When the Te-S pair ($\mathrm{Te_{Si}}$–$\mathrm{S_{Si}}$) in Si (charge +1, spin 1/2, about Cs symmetry, nucleus: Si with 4 Si at 2.35 to 2.37 Å, 3.75 Å from the atom with the most spin, mean of 2 alike) is calculated with PBEsol on HSE06 geometries (remark: probably depends on the cell's size; sensitive to the k-mesh; the isotropic part lacks core polarization), the ²⁹Si isotropic hyperfine coupling constant is -14.6 MHz and the anisotropic ²⁹Si hyperfine constant b (A∥ = a + 2b) is -0.66 MHz.
When Mg on Si's site next to interstitial C in 4H-SiC in P63mc (4H polytype, charge -1, spin 1/2, on the quasi-cubic site of Si, about Cs symmetry, nucleus: Si with 4 C at 1.78 to 1.87 Å, 1.78 Å from the atom with the most spin, mean of 2 alike) is calculated with HSE06 (remark: the isotropic part lacks core polarization), the ²⁹Si isotropic hyperfine coupling constant is -90.5 MHz and the anisotropic ²⁹Si hyperfine constant b (A∥ = a + 2b) is -11.4 MHz.